Simulation summary

Q: What does HLE17 give for Rb$_{2}$ScAgF$_{6}$ (space group I4/mmm, No. 139)?
A: The calculated widest band gap in the vicinity of the Fermi level is 5.090 eV and the calculated energy of the lowest unoccupied state relative to the highest occupied state is 5.090 eV.

Q: What does LDA give for TiNi$_{5}$Si (space group P4/mmm, No. 123)?
A: The average DOS within approximately ±0.4 eV of the Fermi level is 0.385 states/eV per atom.

Q: What does LDA give for Cu$_{2}$ZnO$_{4}$ (space group Fd-3m, No. 227)?
A: The average DOS within approximately ±0.4 eV of the Fermi level is 0.749 states/eV per atom, the spin polarisation of the electronic states near the Fermi level is 3.30 % and the largest local magnetic moment (spin contribution) is 0.569 Bohr magnetons.

Task: estimate the SevenNet-0 (machine-learned potential) result for a S atom occupying a N lattice site (SN) in tantalum nitride (space group I4$_{1}$md, No. 109) (1 in 18).
Answer: substitution energy 2.2 eV

Task: estimate the PBEsol result for a Sb atom occupying a Mo lattice site (SbMo) in molybdenum phosphide (space group P3m1, No. 156) (1 in 18).
Answer: average DOS within approximately ±0.4 eV of the Fermi level 0.414 states/eV per atom

Task: estimate the r2SCAN+rVV10 result for Sc$_{6}$FeRu$_{8}$Sn$_{3}$ (space group P-31m, No. 162) (far pair).
Answer: average DOS within approximately ±0.4 eV of the Fermi level 0.563 states/eV per atom, spin polarisation of the electronic states near the Fermi level -4.02 %, total spin moment per cell 5.095 Bohr magnetons and largest local magnetic moment (spin contribution) 2.812 Bohr magnetons

Task: estimate the HSE06 result for a neutral Sn self-interstitial ($\mathrm{Sn_{i}}$) in Pb$_{3}$SnS$_{4}$ (space group Pmm2, No. 25) (32-atom cell).
Answer: calculated energy of the lowest unoccupied state relative to the highest occupied state 0.000 eV

Q: What does PET-OMat-S (machine-learned potential) give for a neutral Cd monovacancy (VCd) (site 2 of 4) in PbCd$_{7}$S$_{8}$ (space group Amm2, No. 38) (32-atom cell, from the pure elements)?
A: The ΔE$_{f}$ is 2.7 eV.